Simulation summary

Ca2AuGa (space group Amm2); DFT (PBEsol); bulk modulus: 44 GPa
kesterite CZTSe, substitutional Li on the Sn site, 1 out of 5; r2SCAN meta-GGA; lattice constant a: 5.656 Å; lattice constant c: 11.40 Å; mean distance from the doped site to its 4 nearest neighbours: 2.505 Å; change in volume per atom: -1.307 %
MgAu7Al2 (space group Fmmm); HSE06 hybrid DFT; density of states within about 0.4 eV of the Fermi level: 0.249 states/eV per atom
ordered Mg0.375Zn0.625O (space group R3m, No. 160), substitutional Sb on the Mg site (site 3 of 3), 1 out of 9; BEEF-vdW (remark: doubtful: it includes the strain energy of another functional's geometry); substitution energy: 5.77 eV
SnRuLa3 (space group P21/m, No. 11); EV93; computed band gap: 0.00 eV
SnMnCa2Se4 (space group P2/m, No. 10), neutral Se vacancy (next to 3 Ca, 1 Mn and 2 Sn), 32-atom host supercell; r2SCAN+rVV10; net spin moment of the cell: 20 μB; largest spin moment on one atom: 4.634 μB
SnPb7Se8 (space group P-1, No. 2), neutral Pb vacancy (site 2 of 4), 32-atom host supercell; r2SCAN meta-GGA; computed widest gap near the Fermi level: 0.245 eV; computed gap between filled and empty levels: 0.245 eV
Mn2MgCl6 (space group C2/m, No. 12); r2SCAN+rVV10 (remark: not the ground state); lattice constant a: 15.71 Å; lattice constant b: 3.653 Å; lattice constant c: 7.192 Å
gamma-iron, substitutional Au impurity, 1 out of 27; DFT-LDA (remark: doubtful: it includes the strain energy of another functional's geometry); substitution energy: 0.32 eV
PtCoBa2O6 (space group Fm-3m, No. 225), substitutional Fe on the Co site, 1 out of 4; DFT (PBEsol) (remark: not the ground state); density of states within about 0.4 eV of the Fermi level: 0.576 states/eV per atom; spin polarisation near the Fermi level: -53.78 %; net spin moment of the cell: 20.43 μB; largest spin moment on one atom: 3.402 μB
Zn2AuLaGe (space group I4mm, No. 107); PBEsol+D3; computed band gap: 0.00 eV
YKSiS4 (space group P21, No. 4), substitutional Zr on the Y site, 1 out of 4; DFT (PBEsol); substitution energy: 2.12 eV
Ga4BNP4 (space group Cm, No. 8); HSE06 hybrid DFT; computed band gap: 1.16 eV
Bi2Sb2Te3 (space group R-3m, No. 166), (11-20) surface plane, 8.7 Å thick film; PET-OMat-S+D3(BJ) (machine-learned potential); surface energy: 0.58 J/m²
PdMoTi2 (space group P4/mmm, No. 123), substitutional W on the Mo site, 1 out of 8; r2SCAN meta-GGA; substitution energy: 0.32 eV
La5Ca3Se8 (space group R-3m, No. 166), neutral Ca vacancy, 32-atom host supercell; r2SCAN meta-GGA; mean outward shift of the defect site's first shell of neighbours: 0.066 Å; largest shift of a host atom: 0.069 Å
ordered Sn0.5Si0.25Ge0.25O2 (space group C2, No. 5); DFT (PBEsol); mean electronic relative permittivity: 3.120; long-wavelength refractive index (mean over directions): 1.766
LuKO2 (space group P63/mmc, No. 194), (11-20) surface plane, 8.4 Å thick film; HSE06 hybrid DFT; surface energy: 1.12 J/m²
ZrSiO4 (space group I41/amd), Na substituting for Si, 1 in 6; r2SCAN+D3(BJ)-ATM; computed widest gap near the Fermi level: 2.712 eV; computed gap between filled and empty levels: 0.000 eV [experiment: undoped ZrSiO4 (body-centred tetragonal, I41/amd): band gap = 6.5 eV (approximate)]
CaV3O8 (space group C2/m), (110) surface, 9.3 Å film; vdW-DF2; largest spin moment on one atom: 0.802 μB
Mg2SrBa2As4 (space group C2/m, No. 12); vdW-DF3-opt2 (remark: doubtful: it includes the strain energy of another functional's geometry); energy of mixing from Ba3Mg2As4 and Sr3Mg2As4 in the C2/m structure: -11.69 meV/atom
CaInBr3, (010) film, about 14 Å thick; HSE06 hybrid DFT; electron affinity: 2.65 eV
GaAg2BaGe, slab model of the (100) surface, approximately 9 Å thick, indexed in the ordered unit cell, with Au on the outermost Ag sites; DFT (PBEsol); computed band gap: 0.00 eV
indium niobate (space group P2/c, No. 13), substitutional Na on the In site, 1 out of 4; r2SCAN+rVV10; substitution energy: 4.74 eV